First-principles data

compound, space group, case, theory, remark, result, experiment
AgGaTe2, P21/c, -, r2SCAN and r2SCAN+rVV10, -, static dielectric constant κ 12.6, "AgGaTe2 (chalcopyrite, I-42d): static permittivity 14.5 (along c)"
AgZn2F5, Cmcm, holes, HSE06 with spin–orbit coupling, -, thermopower at 900 K for a doping level of 1e+18 cm⁻³ 825 uV/K; thermopower at 900 K for a doping level of 1e+19 cm⁻³ 626 uV/K; thermopower at 900 K for a doping level of 1e+20 cm⁻³ 428 uV/K; thermopower at 900 K for a doping level of 1e+21 cm⁻³ 226 uV/K, -
Sb2TeSe2, No. 160, -, r2SCAN+rVV10 and r2SCAN, -, elastic modulus c11 86.9 GPa; elastic modulus c12 24.4 GPa; elastic modulus c13 19.2 GPa; elastic modulus c33 36.0 GPa; elastic modulus c44 17.6 GPa; elastic modulus c14 -9.1 GPa, -
Ba3Ti2O6, No. 139, -, DFT (r2SCAN), -, d_NN(Ti–O) 1.92 Å; d_NN(Ba–O) 2.79 Å, -
Zn(AsF6)2, No. 2, -, r2SCAN and r2SCAN+rVV10, -, frequency of the highest polar LO mode 790 cm^-1, -
Y3HfN4, No. 65, -, PBEsol with spin–orbit coupling, -, phonon energy ħω below which 50% of the resistivity ρ(77 K) arises 18 meV, -
WSi, No. 129, -, DFT (r2SCAN), -, SC transition temperature (mu star = 0.10) 0.00 K; SC transition temperature (mu star = 0.16) 0.00 K, -
WMoTeSeS2, No. 156, temp. 300 K, r2SCAN+rVV10, "metallic, and in good metals electrons carry most of the heat; the lattice part leaves out scattering by electrons, so may be too high", κ_L 43 W/(m K); isotopically pure lattice thermal conductivity 49 W/(m K); lattice thermal conductivity of a polycrystal with 100 nm grains 17 W/(m K); phonon thermal diffusivity D_ph 23 mm²/s; volumetric heat capacity at constant volume 1.82 MJ/(m³ K); heat-capacity-weighted mean anharmonic linewidth relative to frequency (%) 0.26, -
C12H12F4O8Zn, No. 2, -, r2SCAN and r2SCAN+rVV10, -, frequency of the highest polar LO mode 3194 cm^-1, -
K2AgF4, P21/c, -, DFT (r2SCAN), -, mean K on-site force constant 51 N/m; mean Ag on-site force constant 223 N/m; mean F on-site force constant 74 N/m, -
MgGeTeO6, No. 163, -, DFT (r2SCAN), -, calculated min. direct gap (incl. SOC) 3.65 eV, -
BeO, P42/mnm, electrons, r2SCAN with spin–orbit coupling, -, maximum power factor per unit relaxation time (PF/τ) at room temperature 3.2 ×10¹⁰ W/(m K² s); maximum power factor per unit relaxation time (PF/τ) at 600 K 8.7 ×10¹⁰ W/(m K² s); maximum power factor per unit relaxation time (PF/τ) at 900 K 16 ×10¹⁰ W/(m K² s), -